Calculated properties

Within r²SCAN+rVV10, partially Br-exchanged AlN(10-10) (6.5 OH per nm² replaced by Br), originally with one OH on each top Al and one H on each top N (0.93 nm² cell) (remark: the starting surface has a lower form) is found to have a mean Bader charge per added bromine atom bonded to 1 Al of -0.79 e and an average Br-Al distance for added Br with 1 bonded Al neighbors of 2.292 angstrom. the reaction Cu(Me-amd)* → Cu(CH3NC(CH3)NCH2)* + H* on Al-terminated θ-CuAl2(001) precovered with 15.7 Al per nm² (1.46 nm² cell, Me-amd: N,N'-dimethylacetamidinate) was studied in r²SCAN+rVV10//rev-vdW-DF2 (remark: the same calculation in rev-vdW-DF2 missed its lab check on clean surfaces' barriers; the surface itself rearranges; the clean surface was searched harder than the layer; no saddle was found on the path; the clean surface's value is doubtful), where its change in peak energy of the proposed reaction pathway from the clean surface, both referenced to the gas phase equals 0.37 eV. An O atom (bonded to 2 In and 1 Ga; 3.06 Å from the defect) at interstitial H (charge +1; as a hydroxyl; nearest metals Ga at 2.5 Å, In at 2.7 Å, In at 2.8 Å, Ga at 3.1 Å and In at 3.1 Å) in indium gallium oxide (amorphous, 2 In per 1 Ga) was studied in r2SCAN meta-GGA (remark: not checked against measurements; a learned potential made the glass; includes a lasting rearrangement of the glass; without the cell's charged background, about 0.2 eV higher per unit of positive charge; with the core hole its sign may differ), where its initial-state O 1s binding energy relative to the average for oxygen in the defect-free film equals -0.16 eV and its O 1s binding energy shift in the initial-state approximation, relative to the same atom without the defect equals 0.01 eV. the gas-phase oxidative addition Rh(MeCp) + SiH4 → RhH(MeCp)(SiH3) was studied in CCSD(T)//ωB97X-D3(BJ) (remark: the same calculation in ωB97M-V missed its lab check on transition metals' reaction enthalpies; a species has a lower isomer), where its enthalpy change of the reaction at 298 K equals -190.2 kJ mol⁻¹. bond cleavage in Ta(CH3O)(NH2)* yielding Ta(CH3O)(NH)* + H* on ε-TaN(10-11) terminated by N atoms was studied in harmonic transition-state theory on rev-vdW-DF2 (remark: this method missed its lab check on barriers; the barrier may be too low, as DFT didn't follow the whole path), where its log10 of the rate constant of the forward reaction in s⁻¹ at 200 °C equals 5.2, its log10 of the rate constant of the forward reaction in s⁻¹ at 300 °C equals 6.5, its log10 of the rate constant of the forward reaction in s⁻¹ at 400 °C equals 7.5 and its log10 of the reverse rate coefficient in s⁻¹ per surface site at 300 °C, for unit coverages of the reacting species equals -2.9. Within harmonic transition-state theory on rev-vdW-DF2, the reaction Hf(NH3)Cl2* → Hf(HCl)(NH2)Cl* on Hf/N-terminated HfN(100) (remark: this method missed its lab check on barriers; only an estimate, as no saddle converged) is found to have a log10 of the rate constant of the forward reaction in s⁻¹ at 200 °C of -2.8, a log10 of the rate constant of the forward reaction in s⁻¹ at 300 °C of -0.1, a log10 of the rate constant of the forward reaction in s⁻¹ at 400 °C of 1.9 and a 300 °C reverse rate constant, log10(k/s⁻¹) of 12.3. Within binary-encounter-Bethe (BEB) theory on G0W0 levels//ωB97X-D3(BJ), gaseous BMe2(OH2) (name: aquadimethylboron) (remark: not checked against measurements) is found to have a total ionisation cross section σ_ion for 50 eV electrons of 11.6 Å², a total ionisation cross section σ_ion for 70 eV electrons of 12.1 Å², a total ionisation cross section σ_ion for 100 eV electrons of 11.6 Å², a total ionisation cross section σ_ion for 200 eV electrons of 9.06 Å², a total ionisation cross section σ_ion for 500 eV electrons of 5.27 Å² and a total ionisation cross section σ_ion for 1000 eV electrons of 3.18 Å². The Cl–vacancy complex in Fe (elemental iron) (space group Im-3m, no. 229) (ferromagnetic, Cl next to 14 Fe, including the vacancy's formation, Cl taken from Cl2 gas) was studied in r²SCAN on rescaled RPBE geometries (remark: not checked against measurements; this functional tends to overestimate metals' moments), where its heat of solution without zero-point correction equals 1.57 eV and its ZPE-corrected solution energy (ZPE from RPBE) equals 1.56 eV. A Cl atom (bonded to Si; one of 2 alike) of intact adsorbed SiH2Cl2 on NH2/NH-terminated β-Si3N4(10-10) with 4.5 NH2 nm⁻² and 4.5 NH nm⁻² (coverage 0.76 per nm²) was studied in PBEsol ΔSCF on r²SCAN+rVV10 geometries (remark: its lab check passed, but had no case like this), where its Cl 2p3/2 core-level binding energy (CLBE, from the surface's pre-adsorption vacuum level, aligned to one measured peak) equals 202.22 eV. Within HISS, an O vacancy near the interface of nitrided SiO2 on 4H-SiC(11-20) (2.6 Å into the amorphous SiO2 from interface 1, at a site bonded to 2 Si, Fermi level at the VBM of 4H-SiC, against O2 molecules) (remark: one site in one model; a charge may be bound only by the small cell; not checked against measurements) is found to have a defect formation energy in charge state +1 of 6.76 eV. Within r2SCAN meta-GGA, an O atom (bonded to 4 In; 3.86 Å from the defect) at interstitial H (charge -1; as H on metal; nearest metals In at 1.7 Å, In at 1.8 Å, In at 2.7 Å, Zn at 3.4 Å and Zn at 3.6 Å) in indium zinc oxide (amorphous, 5 In per 1 Zn) (remark: such values missed their lab check; a learned potential made the glass; usually not the lowest form at this charge) is found to have a ¹⁷O QCC (C_Q) of 1.48 MHz and an EFG asymmetry parameter η of 0.20. Within r²SCAN on HSE06 geometries, a complex of a substitutional calcium impurity at the yttrium site and a substitutional zirconium impurity at the yttrium site in cubic yttrium(III) oxide (charge +1, spin 1/2, on the Y site with 6 O at a mean 2.28 Å and the Y site with 6 O at a mean 2.28 Å, about C1 symmetry, nucleus: Zr with 6 O at 2.07 to 2.22 Å, part of the defect, 5.59 Å from the atom with the most spin) (remark: the isotropic part is numerically unsure by about 3 MHz; the isotropic part lacks core polarization; in a test radical the isotropic part was over 25% off the all-electron value) is found to have an a_iso(⁹¹Zr) of -0.10 MHz. The band of the bend of OH bonded to Si (mixed with the Si-O stretch of OH bonded to Si; motion of the slab's own bonds; the lower in wavenumber of 2 such; one mode per cell) at the reacting site after the step O-Ru(C5H5)* + H2O → O-Ru(OH)* + CpH (earlier: RuCp2 binds at O-H and loses Cp as CpH) on (101) surface of α-cristobalite SiO2 with 4.9 Q³ silanols/nm² (1.6 nm² cell) was studied in r²SCAN+rVV10 (remark: the product may have lower forms), where its contribution of the assigned motion to the band equals 55 %. A surface Ga atom (bonded to 3 O, and to N of the adsorbate; 0.9 Å below the adsorbate-free surface's top heavy atom) beside the adsorbed product of the step O-H* + O-W(NtBu)2(NMe2)* → (O)2W(NtBu)2* + HNMe2 (earlier: W(NtBu)2(NMe2)2 binds at O-H and loses NMe2 as HNMe2) on am-InGaZnO4 with a surface OH concentration of 6.9 per nm² (coverage 0.86 per nm²) was studied in PBEsol ΔSCF on r²SCAN+rVV10 geometries (remark: its lab check passed, but had no case like this; one small patch, and a learned potential made the glass; the surface is metastable, as it has a lower form; its calibration, in a metal, may not carry over; the product may have lower forms), where its Ga 2p3/2 core-level binding energy (CLBE, from the surface's pre-adsorption vacuum level, aligned to one measured peak) equals 1121.96 eV. A Zn atom (bonded to 4 O; 3.12 Å from the defect) at interstitial H (charge -1; as a hydroxyl; nearest metals Zn at 2.3 Å, Zn at 2.3 Å, Zn at 2.5 Å, Zn at 2.5 Å and In at 2.6 Å) in indium zinc oxide (amorphous, 1 In per 5 Zn) was studied in r2SCAN meta-GGA (remark: such values missed their lab check; a learned potential made the glass; it may ionize in a larger cell; metals trap two of the electrons, and in HSE06 such forms are almost never as stable as charge +1), where its electric quadrupole interaction constant C_Q(⁶⁷Zn) equals 36.2 MHz and its EFG asymmetry parameter η equals 0.13. Within RPBE ΔSCF on r²SCAN+rVV10 geometries, a Cr atom (bonded to 6 C) of intact adsorbed Cr(CO)6 on pristine molybdenum (110) substrate (coverage 0.89 per nm²) (remark: not checked against measurements; less sure for a transition metal in a compound) is found to have a Cr 2p3/2 BE shift from Cr with 6 bonded C neighbors in Cr(CO)6 vapor (WF of the adsorbate-free surface added) of -2.75 eV. A substitutional nitrogen impurity at the oxygen site in anatase (titanium(IV) oxide) (net spin 2 μB at charge +3 and 1 μB at charge +2, in a metastable form at charge +2) was studied in r2SCAN meta-GGA (remark: one charge is never the lowest (negative U); the host also self-traps holes; such barriers missed their lab check, and real ones can be far lower), where its activation barrier for capture of a hole at charge +2, Marcus model equals 0.01 eV. A freestanding 0.73 nm (100) film of AlPt (space group P2_13, no. 198) (6 atomic layers, both faces Al/Pt-terminated and cut 0.92 Å above the next Al/Pt layer, with 4.2 N atoms/nm² adsorbed in an ordered layer on the top face, 300 K, current along the less conductive in-plane <100> axis) was studied in r2SCAN meta-GGA (remark: not checked against measurements; the adsorbed layer is unstable against desorbing as molecules), where its ballistic conductance per width G/W at -0.2 eV relative to the Fermi level equals 2.69 G₀/nm, its ballistic conductance per width G/W at -0.1 eV relative to the Fermi level equals 2.52 G₀/nm, its ballistic conductance per width G/W at +0.1 eV relative to the Fermi level equals 3.40 G₀/nm and its ballistic conductance per width G/W at +0.2 eV relative to the Fermi level equals 2.93 G₀/nm. iPrOH adsorbed on Si(111), with one Cl on each top Si atom (coverage 0.87 per nm², intact) was studied in r²SCAN+rVV10, where its Bader charge on the adsorbate (net, positive for electron loss) equals 0.00 e and its shift in the local vacuum level above the surface upon adsorption equals 0.18 eV. A complex of a substitutional nitrogen impurity at the phosphorus site and a phosphorus vacancy defect in zinc-blende indium monophosphide (space group F-43m, no. 216) (charge -1, atom: In with 1 N at 2.28 Å, 2 P at 2.63 to 2.76 Å and 1 In at 3.10 Å, 2.3 Å from the defect) was studied in r2SCAN meta-GGA, where its ground-state q_Bader(In) equals 0.68 e and its defect-induced change in the Bader charge on indium equals -0.14 e. Within RPBE ΔSCF on r²SCAN+rVV10 geometries, a C atom (in C3H7O; bonded to 3 H and C; one of 2 alike) of reacted iPrOH (split into C3H7O (on Ti) and H (on Ti)) on pristine titanium (0001) substrate (coverage 0.84 per nm²) (remark: not checked against measurements; other products may be lower) is found to have a core-level C 1s binding-energy shift (relative to C bonded to 3 H and C in gaseous iPrOH, a mean over 2 such atoms, after adding the adsorbate-free surface's work function) of -1.26 eV. a tetragonal PbZr0.5Ti0.5O3(001) thin film (space group P4mm) with platinum (001) top and bottom electrodes shorted together (16 cation planes thick, ending in (Zr,Ti)O2 below and PbO above, ordered alloy, fcc Pt strained to fit the film, abrupt single-domain model, polarized away from the top interface, planes counted from the interface that the polarization points away from) was studied in r²SCAN+rVV10 (remark: not checked against measurements), where its local density of states at the Fermi energy in cation plane 1 equals 0.17 per eV per cation, its local density of states at the Fermi energy in cation plane 2 equals 0.025 per eV per cation, its local density of states at the Fermi energy in cation plane 3 equals 0.0067 per eV per cation, its local density of states at the Fermi energy in cation plane 4 equals 0.0011 per eV per cation, its local density of states at the Fermi energy in cation plane 5 equals 0.00024 per eV per cation and its local density of states at the Fermi energy in cation plane 6 equals 4.3e-05 per eV per cation. A Cl atom (in Cl2OW; bonded to W) of reacted WOCl4 (split into Cl2OW (on Co and Si), Cl (on Si) and Cl (on Co and Si)) on CoSi2(111) (bare, Si-Co-Si termination) (coverage 0.91 per nm²) was studied in r²SCAN ΔSCF on r²SCAN+rVV10 geometries (remark: not checked against measurements; other products may be lower), where its ΔBE(Cl 2p3/2) vs. Cl bonded to W in WOCl4(g) (adsorbate-free surface work function Φ added) equals -2.85 eV, its Cl 2p3/2 BE shift, initial-state part (adsorbate-free surface WF added, reference: Cl bonded to W in gas-phase WOCl4) equals -0.56 eV and its electronic relaxation part of the work-function-corrected chlorine 2p3/2 XPS shift vs. Cl attached to W in WOCl4 vapour (Φ of the adsorbate-free surface added) equals -2.29 eV. Within r²SCAN+rVV10 on r²SCAN geometries, an Co atom dissolved interstitially in amorphous Y2O3 (charge +1, Fermi level at mid-gap, mean over cells' lowest sites) (remark: not checked against measurements; a learned potential made the glass; the glass settled further in some cells) is found to have a dissolution energy relative to bulk Co of 0.59 eV and a solution energy referenced to the isolated Co atom of -4.30 eV.